Calculations on Cu2Pd3Te4 (#8) with r2SCAN+rVV10 yield a volume of 21 Å³ per atom.
Calculations on IrZn4C3 (#166) with DFT-r2SCAN yield a volume of 11 Å³ per atom.
With r2SCAN+rVV10, we obtain for NbNi2As3 (P63/mmc) a volume of 15 Å³ per atom.
Calculations on Y3InN4 (P2/c) with DFT-r2SCAN yield a volume of 14 Å³ per atom.
With r2SCAN+rVV10, we obtain for Ti2Ni4P3 (Pm) a volume of 12 Å³ per atom.
With DFT-r2SCAN, we obtain for Na3Os5Pb2 (P-3m1) a volume of 22 Å³ per atom.
Calculations on Bi2CrS4 (#194) with r2SCAN+rVV10 yield a volume of 24 Å³ per atom.
Calculations on MgHg2CoTe4 (#121) with r2SCAN+rVV10 yield a volume of 32 Å³ per atom.
Calculations on Mg3(PO4)2·8H2O (C2/m) with r2SCAN+rVV10 yield a volume of 8 Å³ per atom.
With r2SCANh, we obtain for Sr2MnO3 (Pca21) a volume of 16 Å³ per atom.
With DFT (LDA), we obtain for ZrNb3Mn4Si4 (P-62m) a volume of 13 Å³ per atom.
With DFT-r2SCAN, we obtain for K3DyF6 (P-3m1) a volume of 17 Å³ per atom.